Q: What does HSE06 give for substitutional gold on the silicon site (Au(Si)) in beta-Si3N4 (charge 0, spin 1/2, about C1 symmetry, nucleus: N with 2 Si at 1.68 to 1.70 Å and 1 Au at 1.95 Å, 3.27 Å from the atom with the most spin) (remark: the ground state is unsure)?
A: The ¹⁴N HFC principal value A_ii (lowest in magnitude) is -1.18 MHz, the nitrogen-14 hyperfine interaction tensor eigenvalue with the middle absolute value is 1.48 MHz, the ¹⁴N hyperfine A-tensor eigenvalue with the largest absolute value is 15.5 MHz and the core-polarization contribution to the ¹⁴N isotropic hyperfine coupling constant is -3.55 MHz.